DFT results

We ran harmonic transition-state theory on RPBE//rev-vdW-DF2 on SiCl(CH3)3* → Si(CH3)3* + Cl* on Mo(110) (remark: the reactant is unbound in this method, so this means little) and found that its log10 k_fwd (s⁻¹) at 200 °C is 5.7, its log10 k_fwd (s⁻¹) at 300 °C is 6.8 and its log10 k_fwd (s⁻¹) at 400 °C is 7.6.